Q: What does LDA give for the (010) surface of CuAlSSe (space group Cc) (7.6 Å film) (remark: doubtful: it includes the strain energy of another functional's geometry)?
A: The E_surf is 0.65 J/m^2.

Q: What does PBEsol+DMFT give for a slab model of the (110) surface of MnFeAl2 (about 8 Å thick, with In for the outermost Al)?
A: The maximum long-time d-shell magnetic moment in the paramagnetic phase is 2.955 Bohr magnetons and the maximum instantaneous local moment of a d shell is 3.220 Bohr magnetons.

Q: What does r2SCAN-L give for Cu_Pd^{×} (12-fold site) in Pd5CuAs (space group P4/mmm, tetragonal) (28-atom cell, from the pure elements) (remark: doubtful: it includes the strain energy of another functional's geometry)?
A: The formation energy E_f is -0.05 eV.

Q: What does r2SCAN give for a (100) film of FeCo2Pt (about 7 Å thick)?
A: The mean density of states in a window of roughly ±0.2 eV centred on EF is 0.677 states/eV per atom, the spin polarisation near the Fermi level is -65.48 % and the max. atomic spin moment ms is 3.217 Bohr magnetons.

Q: What does rVV10 give for Sr2Pd3AuGa4 (space group P-4m2)?
A: The mean density of states in a window of roughly ±0.4 eV centred on EF is 0.510 states/eV per atom.

Task: estimate the PBEsol result for Ba2Ca7 (space group P-31m, trigonal).
Answer: enthalpy of formation 0.03 eV/atom

Q: What does r2SCAN+D3(BJ) give for Ba4Pt8As3P (space group C222, orthorhombic)?
A: The mean atomic volume is 27.0 A^3/atom.

Q: What does LDA give for Sr3Mg3Ga8 (space group C2/m, monoclinic)?
A: The mean density of states in a window of roughly ±0.4 eV centred on EF is 0.316 states/eV per atom.